{"formula": "trigonal ZrSrSO6", "sg": "P312", "case": "shear strain of +1.2% between the [11-20] and [0001] directions", "xc": "PBEsol", "lowest zone-center optical phonon frequency (negative if imaginary) [cm-1]": 42.69, "average ε∞": 3.764, "zero-frequency electronic refractive index (directional average)": 1.940}
{"formula": "orthorhombic NbTaK2O6", "sg": "Imm2", "case": "-1% biaxial strain parallel to (010)", "xc": "r²SCAN", "lowest zone-center optical phonon frequency (negative if imaginary) [cm-1]": -152.2, "zero-frequency electronic refractive index (directional average)": 2.300, "expt.": "KTa0.5Nb0.5O3 (alloy): refractive index 2.275 (film, at 488 nm)"}
{"formula": "orthorhombic Mg4LaCa", "sg": "Immm", "xc": "r²SCAN", "lowest zone-center optical phonon frequency (negative if imaginary) [cm-1]": 34.45}
{"formula": "monoclinic Cs2HSeI", "sg": "P2_1/m", "xc": "r²SCAN", "lowest zone-center optical phonon frequency (negative if imaginary) [cm-1]": 19.40, "average ε∞": 2.727, "zero-frequency electronic refractive index (directional average)": 1.651}